compound & case & theory & remark & charge state stable for all Fermi levels in the Si band gap [e] \\
\hline
a Si dangling bond (backed by three Si) with added H near the interface of HfO2/SiO2 on Si(001) & 0.7 Å into the Si from interface 4, the lower (001) face of Si against SiO2 & hybrid DFT (HSE06) & one site in one model; shallow levels aren't counted; a lower structure may be missing & 0.00 \\
interstitial O near the interface of Hf0.5Zr0.5O2/SiO2 on Si(001) & 1.7 Å into the amorphous Hf0.5Zr0.5O2 from interface 2, the first interface of SiO2 with Hf0.5Zr0.5O2, bonded to 1 Si + 1 Zr at charge -2 & DFT (r2SCAN) & one site in one model; shallow levels aren't counted; the defect moves or rebonds away from this site & -2 \\